1. ZnInGaO4 [R3m], interstitial H, ordered model, charge +1, no free-carrier scattering, 1e20 defects/cm³: PBEsol (partly with r2SCAN force constants) + T-matrix and Boltzmann transport (remark: the same calculation in r2SCAN missed its lab check on dopants that give free carriers; the defect's scattering is probably a little low; the real, disordered material conducts heat much less well; rough, as an atom is too loosely held to be harmonic) mean inverse phonon lifetime at 0.5 THz from defect-induced force-constant changes alone 0.13 ns⁻¹, mean inverse phonon lifetime at 1 THz from defect-induced force-constant changes alone 2.2 ns⁻¹, mean inverse phonon lifetime at 1.5 THz from defect-induced force-constant changes alone 22 ns⁻¹, mean inverse phonon lifetime at 2 THz from defect-induced force-constant changes alone 110 ns⁻¹, mean inverse phonon lifetime at 3 THz from defect-induced force-constant changes alone 72 ns⁻¹, mean inverse phonon lifetime at 4 THz from defect-induced force-constant changes alone 57 ns⁻¹
2. zinc-blende GeSi [F-43m], Mg on Ge's site, ordered model, neutral, 2 unpaired electrons, 1e20 defects/cm³: PBEsol (partly with r2SCAN force constants) + T-matrix and Boltzmann transport (remark: the same calculation in r2SCAN missed its lab check; leaves out scattering by the defect's spin or reorientation; the change in the bonds probably reaches beyond the atoms calculated; rough, as its electronic state depends on the k-points; the real, disordered material conducts heat much less well) mean inverse phonon lifetime at 0.5 THz from defect-induced force-constant changes alone 0.086 ns⁻¹, mean inverse phonon lifetime at 1 THz from defect-induced force-constant changes alone 1.6 ns⁻¹, mean inverse phonon lifetime at 1.5 THz from defect-induced force-constant changes alone 18 ns⁻¹, mean inverse phonon lifetime at 2 THz from defect-induced force-constant changes alone 150 ns⁻¹, mean inverse phonon lifetime at 3 THz from defect-induced force-constant changes alone 86 ns⁻¹, mean inverse phonon lifetime at 4 THz from defect-induced force-constant changes alone 80 ns⁻¹
3. 4H-SiC [P6_3mc], interstitial O (O_i), 4H structure, charge state -2, electron-phonon scattering not included, defect density 1e20 cm^-3: r2SCAN + T-matrix and Boltzmann transport (remark: this method missed its lab check on dopants that give free carriers; the defect's scattering is probably a little low) mean inverse phonon lifetime at 2 THz from defect-induced force-constant changes alone 0.19 ns⁻¹, mean inverse phonon lifetime at 3 THz from defect-induced force-constant changes alone 0.92 ns⁻¹, mean inverse phonon lifetime at 4 THz from defect-induced force-constant changes alone 2.8 ns⁻¹, mean inverse phonon lifetime at 6 THz from defect-induced force-constant changes alone 13 ns⁻¹, mean inverse phonon lifetime at 8 THz from defect-induced force-constant changes alone 47 ns⁻¹, mean inverse phonon lifetime at 12 THz from defect-induced force-constant changes alone 55 ns⁻¹
4. corundum (Al2O3), Sn-on-Al substitution (Sn_Al), net charge -1 per defect, number density 1 x 10^20/cm^3, scattering by free charge carriers excluded: r2SCAN + T-matrix and Boltzmann transport (remark: this method missed its lab check on dopants that give free carriers; the defect's scattering is probably a little low) mean inverse phonon lifetime at 2 THz from defect-induced force-constant changes alone 0.80 ns⁻¹, mean inverse phonon lifetime at 3 THz from defect-induced force-constant changes alone 3.9 ns⁻¹, mean inverse phonon lifetime at 4 THz from defect-induced force-constant changes alone 12 ns⁻¹, mean inverse phonon lifetime at 6 THz from defect-induced force-constant changes alone 130 ns⁻¹, mean inverse phonon lifetime at 8 THz from defect-induced force-constant changes alone 180 ns⁻¹, mean inverse phonon lifetime at 12 THz from defect-induced force-constant changes alone 230 ns⁻¹
5. bixbyite In2O3 [Ia-3], Y-on-In substitution (Y_In), 1 × 10²⁰ cm⁻³ neutral defects on C2 indium sites: HSE06 (partly with r2SCAN force constants) + T-matrix and Boltzmann transport (remark: the same calculation in r2SCAN missed its lab check) mean inverse phonon lifetime at 0.5 THz from defect-induced force-constant changes alone 0.0023 ns⁻¹, mean inverse phonon lifetime at 1 THz from defect-induced force-constant changes alone 0.035 ns⁻¹, mean inverse phonon lifetime at 1.5 THz from defect-induced force-constant changes alone 0.19 ns⁻¹, mean inverse phonon lifetime at 2 THz from defect-induced force-constant changes alone 0.72 ns⁻¹, mean inverse phonon lifetime at 3 THz from defect-induced force-constant changes alone 5.2 ns⁻¹, mean inverse phonon lifetime at 4 THz from defect-induced force-constant changes alone 5.7 ns⁻¹
6. gallium phosphide GaP, Zn-on-Ga substitution (Zn_Ga), net charge -1 per defect, number density 1 x 10^20/cm^3, scattering by free charge carriers excluded: PBEsol (partly with r2SCAN force constants) + T-matrix and Boltzmann transport (remark: the same calculation in r2SCAN missed its lab check on dopants that give free carriers; the defect's scattering is probably a little low) mean inverse phonon lifetime at 0.5 THz from defect-induced force-constant changes alone 0.0012 ns⁻¹, mean inverse phonon lifetime at 1 THz from defect-induced force-constant changes alone 0.021 ns⁻¹, mean inverse phonon lifetime at 1.5 THz from defect-induced force-constant changes alone 0.15 ns⁻¹, mean inverse phonon lifetime at 2 THz from defect-induced force-constant changes alone 1.1 ns⁻¹, mean inverse phonon lifetime at 3 THz from defect-induced force-constant changes alone 12 ns⁻¹
7. beta-Ga2O3 [C2/m], Be on Ga's site, tetrahedral Ga site, charge -1, no free-carrier scattering, 1e20 defects/cm³: r2SCAN + T-matrix and Boltzmann transport (remark: this method missed its lab check on dopants that give free carriers; the defect's scattering is probably a little low; the change in the bonds probably reaches beyond the atoms calculated) mean inverse phonon lifetime at 1.5 THz from defect-induced force-constant changes alone 0.37 ns⁻¹, mean inverse phonon lifetime at 2 THz from defect-induced force-constant changes alone 1.8 ns⁻¹, mean inverse phonon lifetime at 3 THz from defect-induced force-constant changes alone 17 ns⁻¹, mean inverse phonon lifetime at 4 THz from defect-induced force-constant changes alone 47 ns⁻¹, mean inverse phonon lifetime at 6 THz from defect-induced force-constant changes alone 44 ns⁻¹
8. C [Fd-3m], substitutional Nb impurity (Nb_C), defect density 1e20 cm-3, -1 charge state, 2 unpaired spins, electron-phonon scattering not included: r2SCAN + T-matrix and Boltzmann transport (remark: this method missed its lab check on dopants that give free carriers; leaves out scattering by the defect's spin or reorientation) mean inverse phonon lifetime at 4 THz from defect-induced force-constant changes alone 0.82 ns⁻¹, mean inverse phonon lifetime at 6 THz from defect-induced force-constant changes alone 5.1 ns⁻¹, mean inverse phonon lifetime at 8 THz from defect-induced force-constant changes alone 26 ns⁻¹, mean inverse phonon lifetime at 12 THz from defect-induced force-constant changes alone 320 ns⁻¹, mean inverse phonon lifetime at 16 THz from defect-induced force-constant changes alone 170 ns⁻¹, mean inverse phonon lifetime at 24 THz from defect-induced force-constant changes alone 120 ns⁻¹
9. zinc-blende BP, Sn-on-B substitution (Sn_B), net charge +1 per defect, number density 1 x 10^20/cm^3, scattering by free charge carriers excluded: PBEsol (partly with r2SCAN force constants) + T-matrix and Boltzmann transport (remark: the same calculation in r2SCAN missed its lab check on dopants that give free carriers; from a small supercell, whose images affect the defect strongly) mean inverse phonon lifetime at 1.5 THz from defect-induced force-constant changes alone 0.035 ns⁻¹, mean inverse phonon lifetime at 2 THz from defect-induced force-constant changes alone 0.11 ns⁻¹, mean inverse phonon lifetime at 3 THz from defect-induced force-constant changes alone 0.65 ns⁻¹, mean inverse phonon lifetime at 4 THz from defect-induced force-constant changes alone 2.6 ns⁻¹, mean inverse phonon lifetime at 6 THz from defect-induced force-constant changes alone 78 ns⁻¹, mean inverse phonon lifetime at 8 THz from defect-induced force-constant changes alone 120 ns⁻¹
10. BN [F-43m], Na on B's site, charge -2, no free-carrier scattering, 1e20 defects/cm³: PBEsol (partly with r2SCAN force constants) + T-matrix and Boltzmann transport (remark: the same calculation in r2SCAN missed its lab check on dopants that give free carriers; the defect's scattering is probably a little low) mean inverse phonon lifetime at 3 THz from defect-induced force-constant changes alone 0.43 ns⁻¹, mean inverse phonon lifetime at 4 THz from defect-induced force-constant changes alone 1.5 ns⁻¹, mean inverse phonon lifetime at 6 THz from defect-induced force-constant changes alone 13 ns⁻¹, mean inverse phonon lifetime at 8 THz from defect-induced force-constant changes alone 150 ns⁻¹, mean inverse phonon lifetime at 12 THz from defect-induced force-constant changes alone 170 ns⁻¹, mean inverse phonon lifetime at 16 THz from defect-induced force-constant changes alone 130 ns⁻¹
11. cubic BAs [F-43m], interstitial P (P_i), net charge -1 per defect, number density 1 x 10^20/cm^3, scattering by free charge carriers excluded: PBEsol (partly with r2SCAN force constants) + T-matrix and Boltzmann transport (remark: the same calculation in r2SCAN missed its lab check on dopants that give free carriers; from a small supercell, whose images affect the defect strongly) mean inverse phonon lifetime at 1.5 THz from defect-induced force-constant changes alone 0.49 ns⁻¹, mean inverse phonon lifetime at 2 THz from defect-induced force-constant changes alone 1.9 ns⁻¹, mean inverse phonon lifetime at 3 THz from defect-induced force-constant changes alone 27 ns⁻¹, mean inverse phonon lifetime at 4 THz from defect-induced force-constant changes alone 91 ns⁻¹, mean inverse phonon lifetime at 6 THz from defect-induced force-constant changes alone 74 ns⁻¹, mean inverse phonon lifetime at 8 THz from defect-induced force-constant changes alone 76 ns⁻¹
12. Si, substitutional Y impurity (Y_Si), charge state -1, off-center Y, free-carrier scattering neglected, defect concentration 1×10²⁰ cm⁻³: PBEsol (partly with r2SCAN force constants) + T-matrix and Boltzmann transport (remark: the same calculation in r2SCAN missed its lab check on dopants that give free carriers; from a small supercell, whose images affect the defect strongly; rough, as it relaxed to another structure than r2SCAN's; that move may be an artifact of one k-point; rough, as its distortion may be an artifact of one k-point) mean inverse phonon lifetime at 1 THz from defect-induced force-constant changes alone 0.93 ns⁻¹, mean inverse phonon lifetime at 1.5 THz from defect-induced force-constant changes alone 7.3 ns⁻¹, mean inverse phonon lifetime at 2 THz from defect-induced force-constant changes alone 190 ns⁻¹, mean inverse phonon lifetime at 3 THz from defect-induced force-constant changes alone 240 ns⁻¹, mean inverse phonon lifetime at 4 THz from defect-induced force-constant changes alone 180 ns⁻¹, mean inverse phonon lifetime at 6 THz from defect-induced force-constant changes alone 160 ns⁻¹
13. cubic AlP, S-on-P substitution (S_P), net charge +1 per defect, number density 1 x 10^20/cm^3, scattering by free charge carriers excluded: r2SCAN + T-matrix and Boltzmann transport (remark: this method missed its lab check on dopants that give free carriers; the defect's scattering is probably a little low) mean inverse phonon lifetime at 1 THz from defect-induced force-constant changes alone 0.0028 ns⁻¹, mean inverse phonon lifetime at 1.5 THz from defect-induced force-constant changes alone 0.016 ns⁻¹, mean inverse phonon lifetime at 2 THz from defect-induced force-constant changes alone 0.062 ns⁻¹, mean inverse phonon lifetime at 3 THz from defect-induced force-constant changes alone 0.72 ns⁻¹, mean inverse phonon lifetime at 4 THz from defect-induced force-constant changes alone 4.0 ns⁻¹, mean inverse phonon lifetime at 6 THz from defect-induced force-constant changes alone 3.7 ns⁻¹
14. gallium antimonide GaSb, Mg-on-Ga substitution (Mg_Ga), net charge -1 per defect, number density 1 x 10^20/cm^3, scattering by free charge carriers excluded: PBEsol (partly with r2SCAN force constants) + T-matrix and Boltzmann transport (remark: the same calculation in r2SCAN missed its lab check on dopants that give free carriers; the defect's scattering is probably a little low; the host's gap nearly or wholly closes in this functional) mean inverse phonon lifetime at 0.5 THz from defect-induced force-constant changes alone 0.12 ns⁻¹, mean inverse phonon lifetime at 1 THz from defect-induced force-constant changes alone 6.3 ns⁻¹, mean inverse phonon lifetime at 1.5 THz from defect-induced force-constant changes alone 56 ns⁻¹, mean inverse phonon lifetime at 2 THz from defect-induced force-constant changes alone 33 ns⁻¹, mean inverse phonon lifetime at 3 THz from defect-induced force-constant changes alone 2.9 ns⁻¹
15. zinc oxide ZnO, Au-on-Zn substitution (Au_Zn), charge state -1, off-center Au, free-carrier scattering neglected, defect concentration 1×10²⁰ cm⁻³: PBEsol (partly with r2SCAN force constants) + T-matrix and Boltzmann transport (remark: the same calculation in r2SCAN missed its lab check on dopants that give free carriers; the defect's scattering is probably a little low) mean inverse phonon lifetime at 1.5 THz from defect-induced force-constant changes alone 4.3 ns⁻¹, mean inverse phonon lifetime at 2 THz from defect-induced force-constant changes alone 31 ns⁻¹, mean inverse phonon lifetime at 3 THz from defect-induced force-constant changes alone 61 ns⁻¹, mean inverse phonon lifetime at 4 THz from defect-induced force-constant changes alone 63 ns⁻¹
16. zinc-blende GaAs [F-43m], V on Ga's site, neutral, 2 unpaired electrons, 1e20 defects/cm³: r2SCAN + T-matrix and Boltzmann transport (remark: this method missed its lab check; leaves out scattering by the defect's spin or reorientation) mean inverse phonon lifetime at 0.5 THz from defect-induced force-constant changes alone 0.020 ns⁻¹, mean inverse phonon lifetime at 1 THz from defect-induced force-constant changes alone 0.40 ns⁻¹, mean inverse phonon lifetime at 1.5 THz from defect-induced force-constant changes alone 3.0 ns⁻¹, mean inverse phonon lifetime at 2 THz from defect-induced force-constant changes alone 16 ns⁻¹, mean inverse phonon lifetime at 3 THz from defect-induced force-constant changes alone 16 ns⁻¹, mean inverse phonon lifetime at 4 THz from defect-induced force-constant changes alone 1.6 ns⁻¹
17. aluminum arsenide AlAs, Sb-on-As substitution (Sb_As), charge state 0, 1×10²⁰ defects per cm³: HSE06 (partly with r2SCAN force constants) + T-matrix and Boltzmann transport (remark: the same calculation in r2SCAN missed its lab check) mean inverse phonon lifetime at 0.5 THz from defect-induced force-constant changes alone 0.0010 ns⁻¹, mean inverse phonon lifetime at 1 THz from defect-induced force-constant changes alone 0.019 ns⁻¹, mean inverse phonon lifetime at 1.5 THz from defect-induced force-constant changes alone 0.15 ns⁻¹, mean inverse phonon lifetime at 2 THz from defect-induced force-constant changes alone 0.88 ns⁻¹, mean inverse phonon lifetime at 3 THz from defect-induced force-constant changes alone 15 ns⁻¹, mean inverse phonon lifetime at 4 THz from defect-induced force-constant changes alone 10 ns⁻¹
18. beta-Si3N4 [P63/m], interstitial Zn, charge +2, no free-carrier scattering, 1e20 defects/cm³: HSE06 (partly with r2SCAN force constants) + T-matrix and Boltzmann transport (remark: the same calculation in r2SCAN missed its lab check on dopants that give free carriers; the defect's scattering is probably a little low; this method makes the pure crystal's conductivity far too high; rough, as an atom is too loosely held to be harmonic) mean inverse phonon lifetime at 2 THz from defect-induced force-constant changes alone 0.28 ns⁻¹, mean inverse phonon lifetime at 3 THz from defect-induced force-constant changes alone 3.2 ns⁻¹, mean inverse phonon lifetime at 4 THz from defect-induced force-constant changes alone 4.4 ns⁻¹, mean inverse phonon lifetime at 6 THz from defect-induced force-constant changes alone 45 ns⁻¹, mean inverse phonon lifetime at 8 THz from defect-induced force-constant changes alone 62 ns⁻¹, mean inverse phonon lifetime at 12 THz from defect-induced force-constant changes alone 69 ns⁻¹
19. aluminum nitride AlN, Cl-on-N substitution (Cl_N), neutral charge state, relaxed off-site Cl, defect density 1e20 cm^-3: PBEsol (partly with r2SCAN force constants) + T-matrix and Boltzmann transport (remark: the same calculation in r2SCAN missed its lab check; the change in the bonds probably reaches beyond the atoms calculated) mean inverse phonon lifetime at 2 THz from defect-induced force-constant changes alone 12 ns⁻¹, mean inverse phonon lifetime at 3 THz from defect-induced force-constant changes alone 290 ns⁻¹, mean inverse phonon lifetime at 4 THz from defect-induced force-constant changes alone 230 ns⁻¹, mean inverse phonon lifetime at 6 THz from defect-induced force-constant changes alone 120 ns⁻¹, mean inverse phonon lifetime at 8 THz from defect-induced force-constant changes alone 160 ns⁻¹, mean inverse phonon lifetime at 12 THz from defect-induced force-constant changes alone 220 ns⁻¹
20. MgO [Fm-3m], F on O's site, charge +1, no free-carrier scattering, 1e20 defects/cm³: PBEsol (partly with r2SCAN force constants) + T-matrix and Boltzmann transport (remark: the same calculation in r2SCAN missed its lab check on dopants that give free carriers; the defect's scattering is probably a little low) mean inverse phonon lifetime at 2 THz from defect-induced force-constant changes alone 0.35 ns⁻¹, mean inverse phonon lifetime at 3 THz from defect-induced force-constant changes alone 1.7 ns⁻¹, mean inverse phonon lifetime at 4 THz from defect-induced force-constant changes alone 4.4 ns⁻¹, mean inverse phonon lifetime at 6 THz from defect-induced force-constant changes alone 14 ns⁻¹, mean inverse phonon lifetime at 8 THz from defect-induced force-constant changes alone 65 ns⁻¹, mean inverse phonon lifetime at 12 THz from defect-induced force-constant changes alone 99 ns⁻¹
21. Ge, substitutional S impurity (S_Ge), charge state 0, 1×10²⁰ defects per cm³: r2SCAN + T-matrix and Boltzmann transport (remark: this method missed its lab check; rough, as its electronic state depends on the k-points; sensitive to a small gap between the defect's levels) mean inverse phonon lifetime at 0.5 THz from defect-induced force-constant changes alone 0.19 ns⁻¹, mean inverse phonon lifetime at 1 THz from defect-induced force-constant changes alone 4.0 ns⁻¹, mean inverse phonon lifetime at 1.5 THz from defect-induced force-constant changes alone 38 ns⁻¹, mean inverse phonon lifetime at 2 THz from defect-induced force-constant changes alone 89 ns⁻¹, mean inverse phonon lifetime at 3 THz from defect-induced force-constant changes alone 45 ns⁻¹, mean inverse phonon lifetime at 4 THz from defect-induced force-constant changes alone 150 ns⁻¹
22. gallium nitride GaN, Fe-on-Ga substitution (Fe_Ga), defect density 1e20 cm-3, +1 charge state, 4 unpaired spins, electron-phonon scattering not included: PBEsol (partly with r2SCAN force constants) + T-matrix and Boltzmann transport (remark: the same calculation in r2SCAN missed its lab check on dopants that give free carriers; the defect's scattering is probably a little low; leaves out scattering by the defect's spin or reorientation; from a small supercell, whose images affect the defect strongly; sensitive to a small gap between the defect's levels) mean inverse phonon lifetime at 1 THz from defect-induced force-constant changes alone 0.25 ns⁻¹, mean inverse phonon lifetime at 1.5 THz from defect-induced force-constant changes alone 1.4 ns⁻¹, mean inverse phonon lifetime at 2 THz from defect-induced force-constant changes alone 4.5 ns⁻¹, mean inverse phonon lifetime at 3 THz from defect-induced force-constant changes alone 22 ns⁻¹, mean inverse phonon lifetime at 4 THz from defect-induced force-constant changes alone 52 ns⁻¹, mean inverse phonon lifetime at 6 THz from defect-induced force-constant changes alone 45 ns⁻¹
23. rutile GeO2, Ga-on-Ge substitution (Ga_Ge), net charge -1 per defect, number density 1 x 10^20/cm^3, scattering by free charge carriers excluded: r2SCAN + T-matrix and Boltzmann transport (remark: this method missed its lab check on dopants that give free carriers; the defect's scattering is probably a little low) mean inverse phonon lifetime at 1.5 THz from defect-induced force-constant changes alone 0.023 ns⁻¹, mean inverse phonon lifetime at 2 THz from defect-induced force-constant changes alone 0.072 ns⁻¹, mean inverse phonon lifetime at 3 THz from defect-induced force-constant changes alone 0.51 ns⁻¹, mean inverse phonon lifetime at 4 THz from defect-induced force-constant changes alone 4.5 ns⁻¹, mean inverse phonon lifetime at 6 THz from defect-induced force-constant changes alone 18 ns⁻¹, mean inverse phonon lifetime at 8 THz from defect-induced force-constant changes alone 23 ns⁻¹